Simulation summary

When the etch step (*O)2SiF2 + CH2F2(g) → (*O)SiF3 + *OCH2F (CH2F2 breaking the Si-O back bond; once the site has reacted with 1 HF) on single-silanol-terminated (101) surface of α-cristobalite SiO2 with a hydroxyl density of 4.9 nm⁻² (simulation cell of 1.63 nm²) is calculated with r2SCAN+rVV10 (remark: not checked against measurements), the adsorption energy before reaction (negative if bound) is -0.35 eV, the reaction energy (from the separated reactants to the product) is -0.15 eV and the reaction energy (from the separated reactants to the product, at the best site found) is -0.30 eV.

We ran ωB97M-V//r2SCAN+rVV10 on the reaction Si-H* + AlMe3 → Si-AlMe2* + CH4 (ligand exchange on a hydrogen-ended surface) on Si(100)-2×1 with both atoms of every dimer capped by a single H (A = 1.18 nm² per surface cell) (remark: not checked against measurements) and found that its adsorption energy before reaction (negative if bound) is -0.54 eV, its reaction energy (from the separated reactants to the separated products) is -0.64 eV, its reaction energy (from the separated reactants to the adsorbed products, before desorption) is -0.88 eV and its desorption energy of the gaseous product is 0.24 eV.

When the reaction H(g) + Cl* → HCl(g) (abstraction by a radical) at a surface Ge atom next to Ge on Si(001)-(2×1):Cl (A = 2.36 nm² per surface cell) is calculated with r2SCAN+rVV10 (remark: not checked against measurements), the adsorption energy before reaction (negative if bound) is -0.07 eV, the reaction energy (from the separated reactants to the separated products) is -0.90 eV, the reaction energy (from the separated reactants to the adsorbed products, before desorption) is -1.17 eV and the desorption energy of the gaseous product is 0.27 eV.

We ran r2SCAN+rVV10 on the etch step (*Ge)3GeH + HBr(g) → (*Ge)3GeBr + H2(g) (HBr replacing H) on Ge(111) with a single hydrogen atom chemisorbed on each first-layer germanium atom (simulation cell of 1.25 nm²) (remark: not checked against measurements) and found that its adsorption energy before reaction (negative if bound) is -0.14 eV, its reaction energy (from the separated reactants to the separated products) is -0.93 eV, its reaction energy (from the separated reactants to the adsorbed products, before desorption) is -0.96 eV and its desorption energy of the gaseous product is 0.02 eV.

We ran rev-vdW-DF2//r2SCAN+rVV10 on the reaction N-H* + B2H6 → N-B2H5* + H2 (first ligand exchange) on beta-Si3N4 (0001) surface, 6.0 NH2/nm² + 6.0 NH/nm² (A = 1.50 nm² per surface cell) (remark: not checked against measurements) and found that its adsorption energy before reaction (negative if bound) is -0.30 eV and its reaction energy (from the separated reactants to the separated products, at the best site found) is -1.29 eV.

We ran r2SCAN+rVV10 on the reaction C3H8(g) → CH(CH3)2* + H* (dissociative adsorption; CH(CH3)2 goes to the Si atom and H to the C atom) at an atom of a step's edge and a top atom bonded to it (bare Si and bare C) on 4H-polytype SiC, (000-1) surface with bilayer steps, remaining dangling bonds terminated by H (A = 2.62 nm² per surface cell) (remark: not checked against measurements) and found that its adsorption energy before reaction (negative if bound) is -0.38 eV and its reaction energy (from the separated reactants to the product) is -2.24 eV.